Simulation summary

* CoPt4 (space group I4/mmm), neutral antisite Pt on the Co sublattice, in the cobalt-rich limit, using a cell of 25 atoms: PET-OMat-S (machine-learned potential) formation energy 0.42 eV
* Pd2Au16In9 (space group Cm), far configuration: HSE06 (remark: doubtful: it includes the strain energy of another functional's geometry) interaction energy of the pair (negative for attraction) -0.069 eV
* Y3Sc5N8 (space group C2/m), neutral Sc self-interstitial, supercell size: 32 atoms: r2SCAN (remark: doubtful: the result may have an error that comes from the set-up or the analysis) largest shift of a host atom 1.819 Å
* delafossite ScCuO2 (space group R-3m), substitutional Mo impurity at the Sc site, 1 out of 7: HSE06 (remark: doubtful) net spin moment of the cell 3 μB, largest spin moment on one atom 2.498 μB